Crystal	Space group	System	Theory	Remark	Result
clean TiN(100)	-	reaction Ru(chd)(CO)3 → Ru(chd)(CO)2* + CO* (Ru(chd)(CO)3 = tricarbonyl(1,3-cyclohexadiene)ruthenium), A = 1.16 nm², P = 10 Pa	transition-state theory on optB88-vdW//r²SCAN+rVV10	r2SCAN+rVV10 missed its lab check on sticking probabilities; the product can fall back, so it assumes a further step that takes 1 s	log10 of the net rate per site in s⁻¹, ignoring competing reactions (150 °C) 1.0; log10 of the net rate per site in s⁻¹, ignoring competing reactions (250 °C) -2.1; log10 of the net rate per site in s⁻¹, ignoring competing reactions (350 °C) -4.2; log10 of the net rate per site in s⁻¹, ignoring competing reactions (450 °C) -5.7
gaseous Ga(C5H10NOS)(Et)2 (C5H10NOS has SMILES CCN(CC)C(=O)[S-])	-	from the crystal with space group P21/c, 4 formula units per primitive cell, hypothetical packing copied from the In analogue	rev-vdW-DF2	-	dipole moment 3.08 D; mean Ga-S bond length 2.428 Å; mean Ga-C bond length 1.977 Å
the reaction Cu(hfac)* → Cu(CF3C(O)CC(CF3)O)* + H* on Cu(111)	-	hfac: hexafluoroacetylacetonate	r²SCAN+rVV10//rev-vdW-DF2	the same calculation in rev-vdW-DF2 missed its lab check	activation barrier from the adsorbed reactant 2.36 eV
amorphous In-Ga-O with In:Ga = 3:1	-	O atom (bonded to 2 In and 1 Ga; 2.53 Å from the defect) at an O vacancy holding two H (charge 0; as two H on metals; the missing O was bonded to 1 In and 2 Ga; nearest metals Ga at 1.9 Å, Ga at 2.0 Å, In at 2.3 Å, In at 3.2 Å and Ga at 3.2 Å)	LAK on r²SCAN geometries	such values missed their lab check; a learned potential made the glass	quadrupole coupling C_Q of ¹⁷O 4.82 MHz
gaseous CFI2	-	name: fluorodiiodomethyl radical	CCSD(T)//ωB97X-D3(BJ)	not checked against measurements	vertical ionization energy 8.11 eV; vertical electron affinity 1.17 eV; adiabatic electron affinity 2.51 eV; anion vertical detachment energy 3.30 eV
gas-phase reaction e + AsO₂ → AsO + O⁺ + 2e	-	-	B2GP-PLYP-D3(BJ)//ωB97X-D3(BJ)	not checked against measurements	thermochemical threshold energy at 0 K 17.22 eV
a free-standing (100) film of 6 cation layers cut from polar orthorhombic (Pca21) HfO2	-	polar axis c, at -1.5% biaxial strain, bare	HSE06 on r²SCAN+rVV10 geometries	not checked against measurements; the k-mesh can miss a band edge	ionisation energy (mean of both faces) 8.55 eV; electron affinity (mean of both faces) 3.05 eV; calculated band gap (counting any surface states) 5.5 eV
amorphous Al₂O₃ surface with an OH density of 7.2 nm⁻²	-	reaction O-H* + Mo(MeCp)(CO)2(NO) → O-Mo(CO)2(NO)* + MeCpH (Mo(MeCp)(CO)2(NO) = dicarbonyl(methylcyclopentadienyl)(nitrosyl)molybdenum) at a full inhibitor layer of acetic acid (bound by AcOH + OH* → C2H3O2* + H2O; 5.4 per nm²), less one molecule per cell,, surface cell area 1.11 nm²	r²SCAN+rVV10	an unconfirmed saddle; one patch of a glass that a learned potential made; the reference layer relaxed to a lower form; the slab has a lower form	Bader charge of the reacting O atom at the transition state -1.44 e; Bader charge of the reacting H atom at the transition state 0.41 e; Bader charge of the reacting Mo atom at the transition state 1.77 e; Bader charge of the reacting C atom at the transition state -0.21 e
single Cu atom on free-standing graphene with a six-atom vacancy (one ring removed) whose 6 edge atoms are each terminated by one F	-	-	r²SCAN+rVV10	this method missed its lab check; a lower state that displaces an atom of the sheet isn't counted	binding energy (at its deepest site, against the free atom, positive if bound) 0.70 eV; energy relative to bulk Cu (at its deepest site) 3.43 eV; energy relative to an adatom on the pristine sheet (at its deepest site) -0.08 eV
Zr-doped anatase TiO₂ (1 Zr replacing Ti per 8 f.u.)	-	(101) film at +2% biaxial strain, space group P1, the ideal anatase cell's axes, single domain at 0 K and fixed strain	PBEsol	the same calculation in r2SCAN+rVV10 missed its lab check; the cell is polar, so this may be a frozen ferroelectric's response	lowest principal static permittivity 30.0; middle principal static permittivity 66.1; highest principal static permittivity 103
reaction Co(Cp)* → Co* + (Cp)* on Co(0001)	-	-	rev-vdW-DF2	the saddle has no imaginary mode on a rigid slab	Co-C distance in the transition state (breaking bond) 2.63 Å; net Bader charge on the adsorbate in the transition state -0.45 e; zero-point correction to the forward barrier -0.11 eV
Si(111), with one H on each top Si atom	-	etch step (*Si)GeH3 + H(g) → *Si• + GeH4(g) (H• breaking the last Ge-Si back bond, from the Ge side), 1.15 nm² cell	HSE06-D3(BJ)//r²SCAN+rVV10	not checked against measurements	adsorption energy before reaction (negative if bound) 0.01 eV; reaction energy (from the separated reactants to the separated products) -0.66 eV; reaction energy (from the separated reactants to the adsorbed products, before desorption) -0.95 eV; desorption energy of the gaseous product 0.29 eV
the aqueous cleavage of the Si-O bond of Si(CH2SiH3)(OH)2-OSiH3 (a cluster model of a low-k film or a silane's monolayer) by HF	-	3 further explicit waters, etchant at 1 mol/L, associative path	ωB97M-V/SMD//B3LYP-D4	this method missed its lab check	Gibbs energy of the reactant complex relative to the separated reactants (25 °C) 20.8 kJ/mol; Gibbs energy of the first transition state relative to the separated reactants (Si-F forms and 2 H transfers, 25 °C) 61.4 kJ/mol; Gibbs energy of the first intermediate relative to the separated reactants (adduct, 25 °C) 60.5 kJ/mol; Gibbs energy of the second intermediate relative to the separated reactants (adduct, 25 °C) 43.9 kJ/mol; Gibbs energy of the product complex relative to the separated reactants (25 °C) 12.7 kJ/mol
Al₇BN₈	Cm, No. 8	C dopant on a B site, alloy with ordered site occupancies	r²SCAN with HSE06 band edges	this method missed its lab check on levels	zero phonon line (hole capture at charge 0) 3.10 eV; relaxation energy (hole capture at charge 0) 0.82 eV; mean phonon energy (hole capture at charge 0) 91 meV; lower bound on the Huang Rhys factor (hole capture at charge 0) 9.0; classical barrier to nonradiative capture (hole capture at charge 0) 1.59 eV; emission width at 300 K (hole capture at charge 0) 0.66 eV
Al(N(CH3)2)2(EtCp) adsorbed on Al/Co-terminated CoAl(110)	-	-	detailed balance with unit sticking on r²SCAN+rVV10//rev-vdW-DF2	the same calculation in rev-vdW-DF2 missed its lab check on binding energies; the slab's lower magnetic state isn't used	log10 of the desorption rate constant in s⁻¹ (200 °C) -19.9; log10 of the desorption rate constant in s⁻¹ (300 °C) -12.6; log10 of the desorption rate constant in s⁻¹ (400 °C) -7.6
amorphous Ga₂O₃	-	O atom (bonded to 3 Ga; 3.59 Å from the defect) at an O vacancy holding one H (charge +1; as H on metal; the missing O was bonded to 3 Ga; nearest metals Ga at 1.7 Å, Ga at 1.9 Å, Ga at 2.5 Å, Ga at 3.1 Å and Ga at 3.5 Å)	r2SCAN	such values missed their lab check; a learned potential made the glass	quadrupole coupling C_Q of ¹⁷O 5.80 MHz; field-gradient asymmetry η 0.32